Computed values

## CoPdAs₆ (C2/m, monoclinic), Ge at the As position (site 3 of 4), 1 out of 24
DFT-PBEsol results
energy of substitution: -0.17 eV

## CsRbCd₂P₂ (P3̄m1, trigonal)
DFT-HSE06 results
unit-cell edge length a: 4.429 Å
cell parameter along the c axis: 11.20 Å
calculated density: 4.409 g/cm^3
nearest-neighbor distance averaged over all atoms: 2.967 Å
closest atom–atom distance: 2.557 Å

## CdSe (Fm-3m), Er substituting for Cd, 1 in 16
PBEsol+U results
net spin magnetization integrated over the cell: 2.771 μB
maximum atom-resolved spin moment: 2.618 μB

## Zr₂ZnSi (Amm2, orthorhombic), (010) slab, 7.6 Å thick
DFT (LDA) results
remark: doubtful: it includes the strain energy of another functional's geometry
surface energy γ: 2.34 J/m2

## LaAg₅ (F4̄3m, cubic), neutral Ag vacancy (6-fold site), simulation box of 24 atoms
DFT-PBEsol results
density of states within about 0.4 eV of the Fermi energy: 0.490 states/eV per atom

## ScU3Re8 (P3m1)
DFT (LDA) results
remark: doubtful: it includes the strain energy of another functional's geometry
enthalpy of mixing ΔH_mix from the P63/mmc end members URe₂ and ScRe₂: 57.00 meV per atom

## InAs, neutral In vacancy, 32-atom cell, As-rich growth conditions
DFT-r2SCAN results
remark: doubtful
E_form: 2.77 eV

## Ba2MgAsSb (Cmc21), (100) surface, 9.5 Å film
DFT-HSE06 results
surface energy γ: 0.68 J/m2

## NbMoCo₂Si₂ (Pmn2₁, orthorhombic)
DFT-PBEsol results
volume: 12.6 Å³/atom

## Rb₂ThSnS₄ (P2/m, monoclinic), neutral S vacancy (next to 2 Sn and 1 Th), simulation box of 32 atoms
r²SCAN+SOC results
calculated HOMO-LUMO energy gap ΔE_HL: 0.764 eV

## ScAuIn (P6̄m2, hexagonal), (112̄0) slab, 4.7 Å thick
DFT-PBEsol results
work function: 4.16 eV

## Ta₂Nb₄CN₅ (C2/m, monoclinic)
DFT (LDA) results
calculated band gap E_g: 0.00 eV